Simulation summary

Q: What does GGA-PBEsol give for the monoclinic Bi2Sb2SeTe5 (010) surface (space group #8) (8.6 Å slab)?
A: The ionisation energy is 4.7 eV.

Q: What does vdW-DF2 give for the monoclinic NaLiY2Se4 (010) surface (space group #12) (6.1 Å slab)?
A: The ionisation energy is 4.4 eV.

Task: estimate the PBE0@PBE result for a freestanding sheet of monoclinic ordered Hf0.5Zr0.5Se2 (space group #12) (2L) (remark: doubtful: the step to a band edge, which was taken from another method's bands, may not hold here).
Answer: ionisation energy 6.2 eV

Task: estimate the AM05 result for the (001) surface of Th2S3-type Ti2O3 (space group Pnma) (16.4 Å film).
Answer: ionisation energy 3.2 eV